Calculations on ordered Mg₂Ga₀.₅In₂.₅ [P4/mmm] with r2SCAN yield an average volume per atom of 22.5 A^3/atom. With HSE06, we obtain for Cs₃MoO₃H₃ [R3] (+1% [1-100] uniaxial strain) an average volume per atom of 20.8 A^3/atom. With PBEsol+DMFT, we obtain for B19 TiAu [Pmma] (at 5 GPa) a largest long-lived d-shell local moment in the paramagnetic state of 0.466 μB, a largest instantaneous d-shell magnetic moment of 1.718 μB and a quasiparticle mass enhancement of 1.495. With rigid-ion Morse (force field), we obtain for BaCu₂O₂ [I4₁/amd] (-1% [100] uniaxial strain) an elastic strain energy of 0.430 meV/atom and a longitudinal stress in uniaxial tension (+) or compression (−) of -0.871 GPa.